DFT results

ordered Mg₀.₂₅Zn₀.₇₅Se (P4̄3m, No. 215), vanadium-on-Mg substitution, an ordered alloy by r²SCAN → vanadium Bader net charge at a total defect charge of +1 1.43 e, vanadium Bader net charge at a total defect charge of 0 1.24 e